Computed values

At the r2SCAN meta-GGA level, an As dangling bond backed by one each of As, Ga and In, with an O atom added, near the interface of Al2O3 on As-terminated In0.5Ga0.5As(001) (0.9 Å into the In0.5Ga0.5As from its upper (001) interface with Al2O3, arsenic-terminated (interface 1)) (remark: one site in one model; the site was built around H, so may be tight; a lower structure may be missing; the passivant also bonds to other atoms; not checked against measurements) shows a passivation energy referenced to molecular O2 (negative = exothermic, EF at mid-gap of In0.5Ga0.5As) of -2.92 eV and a passivation reaction energy (negative if exothermic) from H2O, releasing H2 (Fermi level at mid-gap of In0.5Ga0.5As) of -0.44 eV.
At the r2SCAN+rVV10//rev-vdW-DF2 level, the reaction Ta(N(CH3)2)5* + H* → Ta(N(CH3)2)4* + HN(CH3)2* on N-terminated ε-TaN(10-11) (remark: this method puts whole depositions too far uphill) shows a reaction energy for separately adsorbed reactants and products of -1.60 eV.
At the CCSD(T) with measured sublimation enthalpies level, the reaction MoO2(acac)2(g) + 3 HCOOH(g) → Mo(s) + 2 CH2CCHC(CH2)OH(g) + 3 CO2(g) + 4 H2O(g) (acac: acetylacetonate) shows an enthalpy change of the reaction at 298 K of 3.58 eV.
According to r2SCAN meta-GGA, an O atom (bonded to 1 In and 2 Ga; 3.91 Å from the defect) at interstitial H (charge +1; as a hydroxyl; nearest metals Ga at 2.3 Å, Ga at 2.6 Å, Ga at 2.8 Å, Ga at 2.8 Å and Ga at 2.8 Å) in a-InGaO (In:Ga = 1:5) (remark: not checked against measurements; a learned potential made the glass; without the cell's charged background, about 0.2 eV higher per unit of positive charge; with the core hole its sign may differ) has an O 1s binding energy shift in the initial-state approximation, relative to the O mean in the pristine film of 0.11 eV and a ΔEB(O 1s, initial state) with respect to the same site in the defect-free cell of 0.26 eV.
According to LDA on r2SCAN+rVV10 geometries, the short-circuited TaN(111)/Pca2_1-Hf0.5Zr0.5O2(001)/TaN(111) heterostructure with each electrode terminated by its Ta plane (8 cation planes thick, ordered alloy, rock-salt TaN strained to fit the film, abrupt single-domain model, polarization counted from cubic fluorite, with 1/2 H added for each outermost cation at its top interface, at the top electrode) (remark: the same calculation in r2SCAN+rVV10 missed its lab check; an electrode reconstructed; includes any change in the interface's bonding) has a change in electron barrier height on polarisation reversal (pointing away from the electrode minus towards it) of -0.12 eV.
At the r2SCAN+rVV10 level, CHF3 adsorbed on GaN(0001) with OH on 3/4 of the top Ga atoms and H2O on the remaining 1/4 (not dissociated, surface concentration 0.95E14 cm-2) (remark: not checked against measurements; the slab has an unscreened polarization field; the surface is metastable, as it has a lower form) shows an adsorption energy (negative if bound) of -0.33 eV.
At the DD-PBE0 on HSE06 geometries level, vanadium incorporated on the Si sublattice neighboring a missing C atom in 4H-CSi in P6_3mc, No. 186 (4H polytype, charge +1, spin 1, on the hexagonal site of C and the hexagonal site of Si, about C3v symmetry, nucleus: Si with 3 C at 1.86 Å, 2.95 Å from the atom with the most spin, mean of 3 alike) shows a net spin within the atom's Voronoi cell of 0.047 electrons.
According to HSE06 hybrid DFT, an O vacancy near the interface of SiO2 on Si0.5Ge0.5(001) strained to Si (2.0 Å into the amorphous SiO2 from interface 1, total charge 0, reaction: Si-Si + HF → Si-F + H-Si) (remark: one path at one site in one model; an end point may not be fully relaxed; the climb out of an intermediate well exceeds this barrier; more than one step, with one saddle converged; not checked against measurements) has an Ea,fwd of 1.16 eV.
According to DFT (PBEsol), the band of the Hf-N stretch of NH2 bonded to Hf (mixed with the rock of CH3 bonded to N; 2 modes per cell) at the reacting site before the step N-Hf(NH2)(NMe2)2* + NH3 → N-Hf(NH2)2(NMe2)* + HNMe2 (earlier: Hf(NMe2)4 binds at N-H and loses NMe2 as HNMe2, then NH3 replaces the grafted group's NMe2 with NH2, releasing HNMe2) on (0001) face of beta-Si3N4 carrying 6.0 NH2 sites and 6.0 NH sites per nm² (simulation cell of 1.5 nm²) has a mean bond distance of the stretching bonds of 2.105 Å.
According to r2SCAN+rVV10, a C atom (in C8H18HfO2; bonded to 3 H and C; one of 6 alike) of the adsorbed product of the step O-H* + O-Hf(OtBu)3* → (O)2Hf(OtBu)2* + tBuOH (earlier: Hf(OtBu)4 binds at O-H and loses OtBu as tBuOH) on hydroxyl-covered monoclinic HfO2(-111) with OH densities of 2.3 nm⁻² (terminal) and 2.3 nm⁻² (bridging) (adsorbate coverage of 0.76 per nm²) (remark: the product may have lower forms) has a C–H bond length of 1.09 Å, a d(C–C) of 1.53 Å and a height along the surface normal, measured from the adsorbate-free slab's topmost heavy atom of 2.8 Å.
According to r2SCAN on HSE06 geometries, B incorporated on the Si sublattice neighboring S incorporated on the O sublattice in quartz (O2Si) in P3_221, No. 154 (charge +2, spin 1/2, about C1 symmetry, nucleus: O with 2 Si at 1.59 to 1.63 Å, 3.81 Å from the atom with the most spin) has a ¹⁷O CQ of -5.35 MHz and a net spin within the atom's Voronoi cell of 0.004 electrons.
At the HSE06 hybrid DFT level, Nb incorporated on the Zr sublattice neighboring H at an interstitial site in monoclinic O2Zr (charge -1, spin 1/2, about C1 symmetry, nucleus: O with 2 Zr at 2.03 to 2.14 Å and 1 Nb at 2.08 Å, 2.08 Å from the atom with the most spin) shows a Fermi contact hyperfine coupling a_iso of ¹⁷O of 4.16 MHz, a ¹⁷O anisotropic hfi parameter (A∥ − a)/2 of -3.54 MHz, a ¹⁷O CQ of -1.15 MHz, a η_EFG of 0.75, a net spin within the atom's Voronoi cell of 0.037 electrons and a spin-up minus spin-down s occupation in the atom's PAW sphere of -0.001 electrons.
According to PBEsol on HSE06 geometries, In incorporated on the Sn sublattice neighboring In incorporated on the Sn sublattice in rutile O2Sn in P4_2/mnm, No. 136 (charge +1, spin 3/2, about C1 symmetry, nucleus: O with 1 Sn at 2.13 Å and 2 In at 2.22 to 2.29 Å, with the most spin) (remark: a lower, rearranged state exists; a state with opposed spins is lower; the ground state is unsure; not a gapped ground state in this method) has a Fermi contact hyperfine coupling a_iso of ¹⁷O of -7.78 MHz, a ¹⁷O anisotropic hfi parameter (A∥ − a)/2 of -30.0 MHz, a ¹⁷O CQ of -7.38 MHz and a net spin within the atom's Voronoi cell of 0.664 electrons.
At the DD-PBE0 on HSE06 geometries level, F incorporated on the O sublattice neighboring F incorporated on the O sublattice in hafnon (HfO4Si) (charge +1, spin 1/2, about C2 symmetry, nucleus: Hf with 8 O at 2.11 to 2.31 Å, 5.52 Å from the atom with the most spin, mean of 2 alike) (remark: this charge is never the stable one) shows a net spin within the atom's Voronoi cell of 0.001 electrons.
According to harmonic transition-state theory on r2SCAN+rVV10//rev-vdW-DF2, the Pt(CH3)(CO)2* fragmentation step giving Pt(CH3)(CO)* + CO* on an Pt(111) slab (remark: the same calculation in rev-vdW-DF2 missed its lab check on barriers; a ligand is bound by another atom than usual) has a log10 of the rate constant of the forward reaction in s⁻¹ at 200 °C of 11.6, a log10 of the rate constant of the forward reaction in s⁻¹ at 300 °C of 11.9 and a log10 of the rate constant of the forward reaction in s⁻¹ at 400 °C of 12.1.
At the r2SCAN+rVV10 level, pristine p(2×2)-reconstructed Si0.5Ge0.5(100) slab with tilted dimers after H adsorption at 8.2 per nm² (cell area 1.23 nm²) (remark: a rebuilt layer, which a real surface needn't reach; from a provisional projection; one random arrangement of the alloy) shows an ICOHP_avg of unbroken back bonds to Ge and Si (pre-modification, surface Si that bonds to 1 added H) of -5.56 eV and an average ICOHP per intact back bond to Ge or Si on the modified surface, for surface Si coordinated by 1 added H of -5.31 eV.
At the PBE0-D3(BJ) on r2SCAN+rVV10 geometries level, one CO molecule in a-TiSi2O6 (remark: not checked against measurements; a learned potential made the glass) shows a median permeation barrier over 5 cells (highest point on the lowest-barrier path through the glass, relative to the free gas) of 1.02 eV.
According to r2SCAN meta-GGA, substitutional N on the O site in amorphous Ga-Zn-O (Ga:Zn = 1:2) (q = -1, nitride ion, d(N–Ga) = 1.89, 1.89 Å, d(N–Zn) = 1.96, 2.10 Å) (remark: a learned potential made the glass) has a highest harmonic frequency from a partial Hessian of the defect atoms only of 768 cm⁻¹ and a net atomic charge of that N from Bader analysis of -1.61 e.
According to r2SCAN meta-GGA, an O atom (bonded to 3 Ga and 1 Zn; to 2 Ga and 1 Zn without the defect; 2.44 Å from the defect) at interstitial H (charge -1; as H on metal; nearest metals Ga at 1.6 Å, Ga at 2.3 Å, Ga at 2.6 Å, Ga at 3.0 Å and Ga at 3.2 Å) in amorphous Ga-Zn oxide (Ga:Zn = 5:1) (remark: such values missed their lab check; a learned potential made the glass; usually not the lowest form at this charge) has a NQCC C_Q for ¹⁷O of 3.43 MHz and a quadrupolar asymmetry of 0.51.
According to PBEsol on r2SCAN geometries, the recoil ejection of I from the surface of Si(100)(2×1) with H–Si–Si–H dimers after replacement of H by I to a coverage of 3.4 × 10¹⁴ atoms/cm² (momentum imparted along the outward normal to the topmost atom, I, held to the surface by 1 I-Si bond, 1.18 nm² surface cell at 0 K) (remark: the same calculation in r2SCAN missed its lab check on differences between elements' cohesive energies) has an energy cost of removing a neutral iodine atom with all atomic positions fixed of 3.29 eV.
According to HSE06 hybrid DFT, Li incorporated on the Al sublattice neighboring a missing N atom in wurtzite AlN in P6_3mc, No. 186 (charge +2, spin 1/2, about Cs symmetry, nucleus: Li with 3 N at 1.86 to 2.20 Å, part of the defect, 2.2 Å from the atom with the most spin) has a smallest-magnitude principal value of the ⁷Li hyperfine tensor of -4.69 MHz, a ⁷Li principal hyperfine coupling constant of intermediate magnitude of -14.7 MHz and a largest-magnitude principal value of the ⁷Li hyperfine tensor of -15.7 MHz.
At the HSE06 hybrid DFT level, Pca2₁ Hf0.5Zr0.5O2 with Ca on 6.25% and Ta on 12.5% of the cation sites (zero external stress, random alloy modelled by one Hf13Zr13Ta4Ca2O64 SQS) (remark: not checked against measurements) shows a lattice constant a of 5.264 Å, a lattice parameter b of 5.040 Å and a c-axis lattice constant of 5.080 Å.
At the r2SCAN+rVV10 on rev-vdW-DF2 geometries level, an ordered monolayer of the carboxylic acid C11H5F17O2 (R-COOH → RCOO* + ½ H2, R = 1H,1H,2H,2H-perfluorodecyl) on (111) face of bare gold (remark: not checked against measurements; without the herringbone reconstruction; a small difference, which magnifies errors) shows a ΔE_rxn per additional molecule for a coverage change from 2.29 to 2.75 nm⁻² (exothermic if negative) of -0.7 eV and a ΔE_rxn per additional molecule for a coverage change from 2.75 to 3.43 nm⁻² (exothermic if negative) of -1.1 eV.
According to rev-vdW-DF2, CHCHCHCCHCH* + O* → CHCHCCHCCH* + OH* on Rh(100) (remark: not checked against measurements) has a reaction energy for separately adsorbed reactants and products of -0.29 eV.
At the RPBE level, C on an interfacial Si site (coincidence interface, Si-terminated NiSi2(111) / Ta-terminated WC-type TaN(0001)) (one solute per 0.88 nm² of interface, lattice-matched at 7:12 surface cells with a 10.9° twist, mismatch strain of -1% and -1% taken up by TaN) (remark: the same calculation in r2SCAN missed its lab check; an idealized interface, with no sites tried inside the TaN; the conductor would break within itself first) shows a change in ideal work of separation per segregant atom, Rice-Wang thermodynamic model, segregant on the NiSi2 fracture surface (negative if embrittling) of 1.72 eV.
At the HSE06 hybrid DFT level, Ge on Mg's site in MgO in Fm-3m (net spin 1 μB at charge +1 and 0 μB at charge 0) (remark: one charge is never the lowest (negative U)) shows a ΔQ (+1/0) of 1.40 amu^½ Å and a largest shift in atomic position between the relaxed +1 and 0 charge states of 0.13 Å.
At the HISS level, interstitial-type O defect near the boundary of non-crystalline Al2O3 on non-crystalline InGaZnO4 (4.1 Å into the amorphous InGaZnO4 from interface 2, bonded to 1 Ga + 1 O + 1 Zn at charge 0, bonded to 1 Al + 2 In + 1 Zn at charge -2) (remark: one site in one model; a metastable level in HSE06; includes a wider rearrangement of the stack; not converged with the cell's size; its depth differs with its charge; the same calculation in HSE06 missed its lab check) shows a -1/-2 trap level above the valence band edge of amorphous InGaZnO4 of 1.44 eV.
According to r2SCAN-D4//ωB97X-D3(BJ), the reactant complex of the gas-phase oxidative addition Cu(hfac) + CH3CH2I → Cu(C2H5)(hfac)I (singlet; hfac: hexafluoroacetylacetonate) (remark: not checked against measurements) has a H(298 K) − ΣH(free reactants, 298 K) of -124.8 kJ mol⁻¹.
According to DFT (PBEsol), the band of the O-H stretch of weakly hydrogen-bonded OH bonded to three La (the higher in wavenumber of 2 such; one mode per cell) on hydroxylated hexagonal La2O3(0001), with 10.0 OH per nm² (1.2 nm² cell) (remark: one of several forms of this termination) has a mean bond distance of the stretching bonds of 0.984 Å.
According to r2SCAN+rVV10 on rescaled r2SCAN geometries, the bound F–vacancy pair, with the vacancy on the Ti site, in AlCTi2 in P6_3/mmc, No. 194 (F coordinated by 3 Ti, one Al displaced from its lattice site onto the Ti sublattice, vacancy formation energy included, referenced to F2 gas and elemental Ti) (remark: not checked against measurements) has a dissolution energy neglecting zero-point vibrations of -0.57 eV and a ΔE_sol (with r2SCAN ZPE correction) of -0.54 eV.
According to DFT (PBEsol), a single Ag adatom on Cu(100) under 3% of biaxial tension (remark: not checked against measurements) has an adatom migration barrier for hopping in the most favorable direction of 0.506 eV and a surface exchange barrier of 0.814 eV.
At the r2SCAN ΔSCF level, an O atom (neighbours Ga at 1.91 Å (which has 5 O), Ga at 2.02 Å (4 O), In at 2.32 Å (6 O), In at 2.35 Å (6 O); 1.75 Å from the defect) at an O vacancy (charge +2; the missing O was bonded to 3 Ga; nearest metals Ga at 1.6 Å, Ga at 2.3 Å, Ga at 3.0 Å, Ga at 3.2 Å and Ga at 3.3 Å) in non-crystalline In–Ga–Zn oxide with [In]:[Ga]:[Zn] = 1:4:1 (remark: not checked against measurements; a learned potential made the glass; includes a lasting rearrangement of the glass; without the cell's charged background, about 0.2 eV higher per unit of positive charge) shows an O 1s chemical shift in binding energy, referenced to the average of all O sites in the defect-free film of 0.04 eV.